Ba2Sb4SiS10 (P42/mbc) | r2SCAN+rVV10 | convex hull distance ΔE$_{hull}$ 0.0 meV/atom | atomization energy per atom 4.00 eV atom⁻¹ | mass density 4.24 g cm⁻³ | ΔH$_{f}$ (incl. SOC) -0.979 eV atom⁻¹